{"compound": "Ga–Si–O glass (26.4 at.% Ga, 11.3 at.% Si and 62.3 at.% O)", "method": "r2SCAN", "remark": "a learned potential made the glass", "low-frequency dielectric constant": 8.38}
{"compound": "amorphous Al45Si25Y25B5 oxynitride with 15% N", "method": "r²SCAN with HSE06's shift", "remark": "a learned potential made the glass", "calculated Tauc gap [eV]": 5.42, "index of refraction (n) for 633 nm light": 1.786}
{"compound": "amorphous Co85Zr8Nb7", "method": "r2SCAN", "remark": "a learned potential made the glass", "mass density ρ_m [g cm⁻³]": 8.670, "mean coordination": 12.6, "mean bond length [Å]": 2.598, "ΔE_f [eV/atom]": 0.0362}
{"compound": "Si–La–O glass (24.6 at.% Si, 10.5 at.% La and 64.9 at.% O)", "method": "r2SCAN", "remark": "a learned potential made the glass", "low-frequency dielectric constant": 9.55}
{"compound": "GaGeTeSe glass (atomic ratio Ga:Ge:Te:Se = 15:20:30:35)", "method": "r²SCAN+rVV10", "remark": "a learned potential made the glass", "mass density ρ_m [g cm⁻³]": 4.966, "E-modulus [GPa]": 24.7, "mean coordination": 2.87, "mean bond length [Å]": 2.529, "ΔE_f [eV/atom]": -0.225}
{"compound": "amorphous Sb30As15Te31S24", "method": "r²SCAN with HSE06's shift", "remark": "a learned potential made the glass", "index of refraction (n) for 1550 nm light": 4.063}
{"compound": "Hf–Si–Lu–Al–O glass (17.5 at.% Hf, 8 at.% Si, 5.6 at.% Lu, 3.8 at.% Al and 65.1 at.% O)", "method": "r2SCAN", "remark": "a learned potential made the glass", "low-frequency dielectric constant": 12.3}
{"compound": "Ta–Si–O glass (22 at.% Ta, 7.7 at.% Si and 70.3 at.% O)", "method": "r²SCAN with HSE06's shift", "remark": "a learned potential made the glass", "calculated Tauc gap [eV]": 4.90, "index of refraction (n) for 633 nm light": 1.903}
{"compound": "Si27.9B6.5O65.6 glass", "method": "r²SCAN+rVV10", "remark": "a learned potential made the glass", "mass density ρ_m [g cm⁻³]": 2.074, "E-modulus [GPa]": 54.6, "avg. CN of cations": 3.81, "mean bond length [Å]": 1.583, "ΔE_f [eV/atom]": -2.89}
{"compound": "amorphous Co70B24Fe6", "method": "r2SCAN", "remark": "a learned potential made the glass", "mass density ρ_m [g cm⁻³]": 8.174, "mean coordination": 12.2, "mean bond length [Å]": 2.388, "ΔE_f [eV/atom]": 0.0106}
{"compound": "non-crystalline CaTiMgW (atomic ratio Ca:Ti:Mg:W = 66:20:8:6)", "method": "r2SCAN", "remark": "a learned potential made the glass", "mass density ρ_m [g cm⁻³]": 2.342, "mean coordination": 12.2, "mean bond length [Å]": 3.611, "ΔE_f [eV/atom]": 0.206}
{"compound": "amorphous Zn79Ga16Hf5 oxide", "method": "r²SCAN with HSE06's shift", "remark": "a learned potential made the glass", "index of refraction (n) for 633 nm light": 2.012}
{"compound": "AsSbTeSe glass (atomic ratio As:Sb:Te:Se = 15:40:12:33)", "method": "r²SCAN with HSE06's shift", "remark": "a learned potential made the glass", "index of refraction (n) for 1550 nm light": 4.351}
{"compound": "La–Si–Ta–Al–O glass (18.1 at.% La, 8 at.% Si, 5.4 at.% Ta, 4.7 at.% Al and 63.8 at.% O)", "method": "r2SCAN", "remark": "a learned potential made the glass", "formation energy E_f [eV/atom]": -3.39}
{"compound": "La–Nb–Ba–O glass (17.8 at.% La, 13.2 at.% Nb, 4.6 at.% Ba and 64.3 at.% O)", "method": "r2SCAN", "remark": "a learned potential made the glass", "low-frequency dielectric constant": 21.9}
{"compound": "As5Sb2Se3 glass", "method": "r²SCAN with HSE06's shift", "remark": "a learned potential made the glass; this method failed a lab check: Tauc gap, between like materials", "calculated Tauc gap [eV]": 0.902}
{"compound": "Zn–W–Si–O glass (28.5 at.% Zn, 8 at.% W, 3.6 at.% Si and 59.8 at.% O)", "method": "r2SCAN", "remark": "a learned potential made the glass", "low-frequency dielectric constant": 12.8}
{"compound": "amorphous Hf87Zr13 oxide", "method": "r2SCAN", "remark": "a learned potential made the glass", "low-frequency dielectric constant": 20.0}
{"compound": "GeTeS glass (atomic ratio Ge:Te:S = 35:15:50)", "method": "r²SCAN with HSE06's shift", "remark": "a learned potential made the glass", "index of refraction (n) for 1550 nm light": 2.512}
{"compound": "amorphous B44H35C21 at 2.160 g/cm³", "method": "r²SCAN with HSE06's shift", "remark": "a learned potential made the glass; this method failed a lab check: refractive index", "index of refraction (n) for 633 nm light": 2.759}
{"compound": "amorphous Ge33Ga15As5S47", "method": "HSE06", "remark": "a learned potential made the glass", "calculated energy gap excluding band tails [eV]": 2.11}
{"compound": "Nb22.7Si6.8O70.5 glass", "method": "r²SCAN+rVV10", "remark": "a learned potential made the glass", "mass density ρ_m [g cm⁻³]": 3.746, "E-modulus [GPa]": 67.7, "avg. CN of cations": 5.15, "mean bond length [Å]": 1.888, "ΔE_f [eV/atom]": -2.86}
{"compound": "amorphous Si75Zr25 oxynitride with 40% N", "method": "r²SCAN+rVV10", "remark": "a learned potential made the glass", "mass density ρ_m [g cm⁻³]": 3.406, "E-modulus [GPa]": 129, "avg. CN of cations": 4.44, "mean bond length [Å]": 1.834, "ΔE_f [eV/atom]": -2.27}
{"compound": "amorphous Sb32Te68", "method": "r²SCAN with HSE06's shift", "remark": "a learned potential made the glass", "index of refraction (n) for 1550 nm light": 5.109}
{"compound": "Hf–Si–O–N glass (25 at.% Hf, 13.5 at.% Si, 30.8 at.% O and 30.8 at.% N)", "method": "r²SCAN with HSE06's shift", "remark": "a learned potential made the glass", "calculated Tauc gap [eV]": 3.65, "index of refraction (n) for 633 nm light": 2.264}
{"compound": "GaAsSe glass (atomic ratio Ga:As:Se = 30:15:55)", "method": "r²SCAN+rVV10", "remark": "a learned potential made the glass", "mass density ρ_m [g cm⁻³]": 4.638, "E-modulus [GPa]": 30.4, "mean coordination": 3.05, "mean bond length [Å]": 2.443, "ΔE_f [eV/atom]": -0.436}
{"compound": "carbon glass (3.149 g/cm3)", "method": "r²SCAN+rVV10", "remark": "a learned potential made the glass", "E-modulus [GPa]": 759, "mean coordination": 3.76, "mean bond length [Å]": 1.534, "ΔE_f [eV/atom]": 0.601, "mean normal stress (positive in compression) [GPa]": 2.3}
{"compound": "Ge2As3Te5 glass", "method": "r²SCAN with HSE06's shift", "remark": "a learned potential made the glass; this method failed a lab check: Tauc gap, between like materials", "calculated Tauc gap [eV]": 0.689}
{"compound": "Hf17Ti16.3O66.7 glass", "method": "r²SCAN+rVV10", "remark": "a learned potential made the glass", "mass density ρ_m [g cm⁻³]": 6.911, "E-modulus [GPa]": 122, "avg. CN of cations": 6.08, "mean bond length [Å]": 2.031, "ΔE_f [eV/atom]": -3.51}
{"compound": "Al–Si–Y–O glass (17.6 at.% Al, 13.1 at.% Si, 6.7 at.% Y and 62.6 at.% O)", "method": "HSE06", "remark": "a learned potential made the glass", "calculated band gap including tail states [eV]": 5.58}
{"compound": "AsPSe glass (atomic ratio As:P:Se = 5:15:80)", "method": "r²SCAN with HSE06's shift", "remark": "a learned potential made the glass", "index of refraction (n) for 1550 nm light": 2.695}
{"compound": "Si–Y–Al–B–O–N glass (16.8 at.% Si, 10.2 at.% Y, 9.4 at.% Al, 2.7 at.% B, 48.7 at.% O and 12.2 at.% N)", "method": "r²SCAN with HSE06's shift", "remark": "a learned potential made the glass", "calculated Tauc gap [eV]": 5.08, "index of refraction (n) for 633 nm light": 1.769}